First-principles data

HSE06 run on tetragonal ZrPtCu2 (space group P4/mmm) (remark: doubtful) finished: ⟨vF⟩ = 3.488 10⁵ m/s
rSCAN run on tetragonal Sr2Ca (space group I4/mmm) finished: ⟨vF⟩ = 3.218 10⁵ m/s
WC run on cubic IrGe2 (space group Fm-3m) (remark: doubtful) finished: ⟨vF⟩ = 7.297 10⁵ m/s
PBEsol run on hexagonal lanthanum aluminum germanide (space group P-6m2) (remark: doubtful) finished: ⟨vF⟩ = 3.452 10⁵ m/s